DFT results

BEEF-vdW gives the (100) surface of InAl2P2As (space group I-4m2) (4.0 Å film) (remark: doubtful: it includes the strain energy of another functional's geometry) a surface energy γ of 0.65 J m⁻².

DFT-PBEsol predicts that the (11-20) surface of RuTlF6 (space group R-3m) (7.7 Å film) has a surface energy γ of 0.05 J m⁻².

PET-OMat-S (machine-learned potential) gives Hf4GeC2P (11-20) (space group #187) (8.3 Å film) a surface energy γ of 2.13 J m⁻².

PET-OMat-S (machine-learned potential) gives CuCo2Sc4 (0001) (space group #166) (14.1 Å film) a surface energy γ of 0.91 J m⁻².

HSE03 predicts that the (11-20) surface of ZrTa2WC4 (space group R3m) (6.3 Å film) (remark: doubtful: it includes the strain energy of another functional's geometry) has a surface energy γ of 3.24 J m⁻².

SevenNet-0 (machine-learned potential) gives AlCaF6 (001) (space group #225) (4.0 Å film) a surface energy γ of 0.27 J m⁻².

PET-MAD-S 1.6 (machine-learned potential) gives AuScBaTe3 (110) (space group #63) (12.5 Å film) (remark: doubtful: the cells may differ in a second way, such as a distortion that only some of them made, so their differences needn't come from the stated change) a surface energy γ of 0.38 J m⁻².

DFT-HSE06 gives Sc4O (110) (space group #64) (11.2 Å film) (remark: doubtful: it includes the strain energy of another functional's geometry) a surface energy γ of 1.47 J m⁻².

MACE-MPA-0 (machine-learned potential) predicts that the (11-20) surface of NiRhF6 (space group P312) (9.5 Å film) has a surface energy γ of 0.83 J m⁻².

DFT-HSE06 predicts that the (010) surface of GdO2 (space group C2/m) (3.9 Å film) (remark: doubtful: it includes the strain energy of another functional's geometry) has a surface energy γ of 1.10 J m⁻².

DFT-r2SCAN predicts that Al6Ni3Pt (11-20) (space group #156) (6.1 Å film) has a surface energy γ of 1.77 J m⁻².

DFT-PBEsol predicts that the (010) surface of AgInHfS3 (space group Cmcm) (7.5 Å film) has a surface energy γ of 0.26 J m⁻².

DFT-r2SCAN predicts that Ag2Au2Sr (100) (space group #139) (4.1 Å film) has a surface energy γ of 0.89 J m⁻².

DFT-r2SCAN gives the (001) surface of KLiCu2Br4 (space group I222) (8.3 Å film) a surface energy γ of 0.11 J m⁻².

PET-MAD-S 1.6 (machine-learned potential) gives TaFr2OCl5 (100) (space group #107) (3.5 Å film) a surface energy γ of 0.19 J m⁻².

DFT-PBEsol gives the (001) surface of Nb2Mo (space group I4/mmm) (14.6 Å film) a surface energy γ of 2.84 J m⁻².

DFT-r2SCAN gives IrV3Zr2 (10-10) (space group #194) (13.3 Å film) a surface energy γ of 2.47 J m⁻².

r2SCAN+rVV10 predicts that BiAgCsCl6 (100) (space group #5) (3.6 Å film) has a surface energy γ of 0.23 J m⁻².

SevenNet-0 (machine-learned potential) predicts that the (001) face of SrZrO3 (SZO) (space group #15) (8.3 Å film) has a surface energy γ of 0.81 J m⁻².

DFT-r2SCAN gives the (10-10) surface of Ti2Co3Ge (space group P63/mmc) (8.3 Å film) a surface energy γ of 2.77 J m⁻².

PET-MAD-S 1.6 (machine-learned potential) gives W3B (010) (space group #63) (4.6 Å film) a surface energy γ of 3.28 J m⁻².

DFT-PBEsol predicts that VZrHfN3 (010) (space group #44) (6.7 Å film) has a surface energy γ of 1.49 J m⁻².

DFT-r2SCAN predicts that half-Heusler RhHfAs (110) (space group #216) (10.6 Å film) has a surface energy γ of 1.85 J m⁻².

DFT-PBEsol predicts that Rh6VTi5 (001) (space group #71) (6.0 Å film) has a surface energy γ of 2.38 J m⁻².

PBEsol+SOC gives Al2GaCo3 (110) (space group #123) (4.0 Å film) a surface energy γ of 2.30 J m⁻².

DFT-HSE06 predicts that In3Pd2 (11-20) (space group #164) (9.1 Å film) (remark: doubtful: it includes the strain energy of another functional's geometry) has a surface energy γ of 0.90 J m⁻².

PET-OMAD-S (machine-learned potential) gives Mo2TaTi (010) (space group #63) (8.9 Å film) a surface energy γ of 2.56 J m⁻².

r2SCAN+SOC predicts that PdSrP (11-20) (space group #194) (4.1 Å film) (remark: doubtful: it includes the strain energy of another functional's geometry) has a surface energy γ of 1.05 J m⁻².

DFT (LDA) predicts that Rh2CaGe2 (100) (space group #139) (4.1 Å film) (remark: doubtful: it includes the strain energy of another functional's geometry) has a surface energy γ of 1.65 J m⁻².

DFT-HSE06 gives Tl2Na3Br5 (100) (space group #12) (6.3 Å film) a surface energy γ of 0.19 J m⁻².

BEEF-vdW gives CuPd2Sc (100) (space group #139) (4.0 Å film) (remark: doubtful: it includes the strain energy of another functional's geometry) a surface energy γ of 1.49 J m⁻².

DFT-PBEsol gives AuCaSr2 (110) (space group #62) (9.4 Å film) a surface energy γ of 0.54 J m⁻².